Computed values

transition-state theory on ωB97M-V//r²SCAN+rVV10 run on a-SiO2 with a surface OH coverage of 4.1 per nm², reaction O-[C8H11O2Si]* + HfCl4 → O-HfCl3* + [C8H11O2Si]Cl at a full inhibitor layer of trimethoxy(phenyl)silane (bound by SiPh(OMe)3 + H* → SiC8H11O2* + CH4O; 2.1 per nm²), less one molecule per cell,, cell footprint 1.45 nm², gas pressure set to 10 Pa (remark: not checked against measurements; one patch of a glass that a learned potential made; the reference layer relaxed to a lower form; the slab has a lower form; with estimated vibrations) finished: log10 of the rate constant of the reaction from the adsorbed state in s⁻¹ (250 °C) = -9.9
LAK on r²SCAN geometries run on amorphous InGaZnO4, O atom (bonded to 3 In; 2.80 Å from the defect) at an O vacancy holding one H (charge +1; as H on metal; the missing O was bonded to 2 In and 1 Ga; nearest metals Ga at 1.9 Å, In at 2.1 Å, In at 2.7 Å, In at 3.5 Å and In at 3.6 Å) (remark: such values missed their lab check; a learned potential made the glass) finished: quadrupole coupling C_Q of ¹⁷O = 4.78 MHz